According to ωB97M-V//r2SCAN+rVV10, the reaction [CHO2]* + Hf(NMe2)4 → NMe2* + [CHO2]Hf(NMe2)3* (Hf(NMe2)4 = tetrakis(dimethylamido)hafnium) at a full inhibitor layer of HCOOH (bound by HCOOH + OH* → CHO2* + H2O; 6.7 per nm²), less one molecule per cell, on amorphous HfO2 with 6.7 OH per nm² (1.19 nm² cell) (remark: not checked against measurements; from a constrained structure, not a true saddle; one patch of a glass that a learned potential made) has a transition-state energy (relative to the separated reactants) of -1.56 eV.

According to r2SCAN+rVV10, the reaction Ru(tmm)(CO)3 → Ru(tmm)(CO)2* + CO* (Ru(tmm)(CO)3 = tricarbonyl(trimethylenemethane)ruthenium) at a full inhibitor layer of octylphosphonic acid (bound by OctPO3H2 → PC8H18O3* + ½ H2; 5.0 per nm²), less one molecule per cell, on bare TiN(100) (1.78 nm² cell) (remark: not checked against measurements; from a constrained structure, not a true saddle) has a transition-state energy (relative to the separated reactants) of 2.95 eV and a shift of the transition-state energy by the inhibitor (inhibited less uninhibited surface, each at its best site) of 3.72 eV.

At the HSE06-D3(BJ)//r2SCAN+rVV10 level, the reaction [C6H5O]* + Ru(tmm)(CO)3 → [C6H5O]Ru(tmm)(CO)2* + CO (Ru(tmm)(CO)3 = tricarbonyl(trimethylenemethane)ruthenium) at a full inhibitor layer of phenol (bound by phenol + OH* → C6H5O* + H2O; 4.1 per nm²) on a-SiO2 (4.1 OH/nm²) (in-plane cell area 1.45 nm²) (remark: not checked against measurements; from a constrained structure, not a true saddle; one patch of a glass that a learned potential made; the slab has a lower form) shows a transition-state energy (relative to the separated reactants) of 4.27 eV and an activation barrier (from the adsorbed state) of 4.81 eV.

At the optB88-vdW//r2SCAN+rVV10 level, the reaction SiH3(NiPr2) → SiH3* + NiPr2* (SiH3(NiPr2) = (diisopropylamino)silane) at a full inhibitor layer of butanethiol (bound by BuSH → C4H9S* + ½ H2; 6.1 per nm²) on clean tungsten (110) surface (in-plane cell area 1.48 nm²) (remark: not checked against measurements; from a constrained structure, not a true saddle; the inhibitors move aside, over an unknown barrier) shows a transition-state energy (relative to the separated reactants) of 6.96 eV, an activation barrier (from the adsorbed state) of 7.49 eV and a shift of the transition-state energy by the inhibitor (inhibited less uninhibited surface, each at its best site) of 9.37 eV.